With r²SCAN, we obtain for SrAg3Sb2 (P-3m1) a mass density of 7.33 g/cm³, a decomposition energy (negative if stable) of 77 meV atom⁻¹, a cohesive energy Ec of 2.94 eV per atom and a Fermi-level density of states of 0.56 per eV per atom.
Calculations on Sc2Rh3Sn (P-3m1) with r²SCAN yield a mass density of 8.71 g/cm³, a decomposition energy (negative if stable) of 15 meV atom⁻¹, a cohesive energy Ec of 5.58 eV per atom and a Fermi-level density of states of 0.72 per eV per atom.